Simulation summary

(cyclopentadienyl)tris(dimethylamido)hafnium adsorbed on a full inhibitor layer of benzotriazole (bound by benzotriazole + OH* → C6H4N3* + H2O; 2.1 per nm²) on amorphous SiO2 with 4.1 OH per nm² (1.45 nm² cell) was studied in optB88-vdW//r2SCAN+rVV10 (remark: not checked against measurements; one patch of a glass that a learned potential made; the slab has a lower form), where its molecular ΔE$_{ads}$ (negative for binding) equals -1.36 eV.